First-principles data

HSE06+BSE run on tetragonal CH₄N₂S (thiourea) (P4̄2₁m) finished: E_B of the lowest-lying direct exciton = 2.471 eV, optical gap (lowest bright exciton) = 4.088 eV, index of refraction at 589 nm (excitons included) = 1.841
DFT (LDA) run on tetragonal Rb₂PbF₂I₄ (I4/mmm) (remark: doubtful: it includes the strain energy of another functional's geometry) finished: ΔH_f = -1.60 eV atom⁻¹
HSE12s run on tetragonal TaZnAl₂ (I4̄m2) finished: v_L (polycrystal) = 5.678 km/s, transverse elastic wave velocity in the polycrystal = 3.402 km/s, elastic Debye temperature θ_D = 447.9 K
DFT-r2SCAN run on tetragonal Ac₂HfN₂S₂ (I4/mmm), uniaxially strained by +3% along [001] finished: calculated band gap = 1.36 eV